Computed values

Crystal, System, Method, Remark, Result
clean Co(0001) surface, "surface Co atom (bonded to 9 Co, and to N of the adsorbate; 0.4 Å above the adsorbate-free surface's top heavy atom) beside intact adsorbed SiMe3(NMe2), at a coverage of 1.19/nm²", PBEsol ΔSCF on r2SCAN+rVV10 geometries, "its lab check passed, but had no case like this; about the mean of a spin-split line", ΔBE(Co 2p3/2) vs. the substrate peak -0.21 eV
Si-terminated bare CoSi2(111) surface (outermost trilayer Si-Co-Si), "surface Co atom (bonded to 7 Si, and to Si of the adsorbate; 0.5 Å below the adsorbate-free surface's top heavy atom) beside reacted SiH2Cl2 (split into ClH2Si (on Co and Si) and Cl (on Co and Si)), at a coverage of 0.91/nm²", r2SCAN ΔSCF on r2SCAN+rVV10 geometries, "its lab check passed, but had no case like this; other products may be lower", "ΔBE(Co 2p3/2) vs. the substrate peak 0.35 eV; Co 2p3/2 CLS in the initial-state approximation, relative to the substrate peak 0.38 eV; final-state contribution to the Co 2p3/2 core-level shift relative to the substrate peak -0.03 eV"